La₇Rh₃ (P6₃mc), after r2SCAN structural relaxation by HSE -> average Fermi velocity 2.40 ×10⁵ m/s
Ta impurity at the (10-11) symmetric tilt boundary with [1-210] tilt axis in hexagonal close-packed Ru, one segregated atom for every 0.66 nm² of boundary by r²SCAN (remark: only its sign was checked against measurements) -> free-surface minus interface segregation energy per solute atom (Rice-Wang, negative = embrittling), with the most stable site on either fracture surface 0.05 eV, change in the Griffith work of interfacial separation due to the solute (most stable site on either fracture surface) 0.01 J m⁻²
silicon dangling bond back-bonded to three oxygen atoms near the interface of SiO₂ with Si₀.₇₅Ge₀.₂₅(001) coherently strained to Si, depth in a-SiO₂ = 3.6 Å, relative to interface 2 by HSE (remark: one site in one model; one charge is only metastable; this method missed its lab check) -> optical (vertical) defect level for charge -1 → 0, referenced to the valence band edge of Si₀.₇₅Ge₀.₂₅ 0.29 eV, reorganisation energy released in charge state 0 after vertical charge transition from -1 1.31 eV, configuration coordinate displacement ΔQ for the 0/-1 transition 2.1 amu^½ Å
dissociation of adsorbed SiH₂Cl into adsorbed SiHCl and adsorbed H on the Si-terminated (021) surface of C49-TiSi₂ (indexed with a < c < b) by rev-vdW-DF2 (remark: not checked against measurements) -> reaction energy relative to isolated adsorbed species, without coadsorbate interactions -0.15 eV